Crystal & Case & Theory & Remark & Infrared intensity gained (per cell, as that of one line of the same height) [km/mol] \\
\hline
amorphous SiO$_2$ surface carrying 4.1 × 10¹⁴ OH/cm² & gain peak (mostly the antisymmetric Si-O stretch of O bonded to two Si) in the infrared difference spectrum (after less before, reacting groups only, field normal to the surface, 20 cm-1 line width) of the step O-H* + SiMe3(OEt) → O-SiMe2(OEt)* + CH4, simulation cell of 1.5 nm² & r²SCAN+rVV10 & not checked against measurements; one small patch, and a learned potential made the glass; the product may have lower forms & 300 \\